First-principles data

Calculations on Fe2VAl in P4/mmm with HSE06 yield a calculated smallest direct band-gap energy Eg,dir of 1.21 eV.